Computed values

Calculations on the reaction MoO2Cl2 → MoOCl* + O* + Cl* (in which further bonds part too) on pristine Ru(0001) (simulation cell cross-section 1.01 nm²) with r²SCAN+rVV10 (remark: the saddle may be that of another motion) yield a Mo-O distance at the transition state (a bond that the reaction breaks) of 3.03 Å and a lower bound on the transition state's imaginary frequency of 56 cm-1.
With r²SCAN+rVV10, we obtain for the reaction MoO2Cl2 → MoOCl2* + O* on unpassivated (111)-oriented CoSi2 with a terminal Si-Co-Si trilayer (simulation cell cross-section 1.10 nm²) (remark: other bonds change too) a Mo-O distance at the transition state (a bond that the reaction breaks) of 2.46 Å and a lower bound on the transition state's imaginary frequency of 200 cm-1.
With r²SCAN+rVV10, we obtain for the reaction MoCp2H2 → MoH(C5H5)2* + H* (MoCp2H2 = bis(cyclopentadienyl)dihydridomolybdenum) on amorphous TiO2 with 4.1 OH per nm² (1.46 nm² cell) (remark: one patch of a glass that a learned potential made) a Mo-O distance at the transition state (a bond that the reaction forms) of 2.50 Å, a H-Ti distance at the transition state (a bond that the reaction forms) of 1.73 Å, a Mo-H distance at the transition state (a bond that the reaction breaks) of 2.50 Å and a lower bound on the transition state's imaginary frequency of 202 cm-1.
Calculations on the reaction MoCl5 → MoCl4* + Cl* (dissociative adsorption) on uncovered monoclinic HfO2(-111) (periodic surface cell, 1.31 nm²) with r²SCAN+rVV10 yield a Mo-O distance at the transition state (a bond that the reaction forms) of 1.76 Å, a Cl-Hf distance at the transition state (a bond that the reaction forms) of 2.45 Å, a Mo-Cl distance at the transition state (a bond that the reaction breaks) of 3.31 Å and a lower bound on the transition state's imaginary frequency of 70 cm-1.
With r²SCAN+rVV10, we obtain for the reaction Mo(cht)(CO)3 → Mo(cht)(CO)2* + CO (Mo(cht)(CO)3 = tricarbonyl(cycloheptatriene)molybdenum) on OH-covered Cu2O(100) (5.6 bridging OH per nm²), a model for native Cu oxide (simulation cell cross-section 1.43 nm²) a Mo-O distance at the transition state (a bond that the reaction forms) of 2.37 Å, a Mo-C distance at the transition state (a bond that the reaction breaks) of 2.70 Å, a lower bound on the transition state's imaginary frequency of 78 cm-1 and a zero-point correction to the transition-state energy (relative to the separated reactants) of -0.02 eV.
With r²SCAN+rVV10, we obtain for the etch step *MoO + *O → MoO2(g) (the Mo is an adatom, and takes O from the terrace) on Mo(110) with 0.9 O per nm² on its terrace (1.12 nm² cell) (remark: other bonds change too) a Mo-O distance at the transition state (a bond that the reaction forms) of 2.71 Å, a Mo-O distance at the transition state (a bond that the reaction breaks, shorter of two) of 2.03 Å, a Mo-O distance at the transition state (a bond that the reaction breaks, longer of two) of 2.17 Å and a lower bound on the transition state's imaginary frequency of 116 cm-1.